{"compound": "AgCuAuI4", "space_group": "I-4", "method": "MACE-MPA-0 (machine-learned potential)", "bulk modulus B [GPa]": 12}
{"compound": "Ba2La4FeCo", "space_group": "R3m, #160", "system": "(1+1) SL", "method": "hybrid DFT (HSE06)", "calculated energy gap [eV]": 0.00}